{"formula": "Sc3Pt5", "sg": "P4/mmm, #123", "xc": "PBE", "formation energy [eV per atom]": -1.06}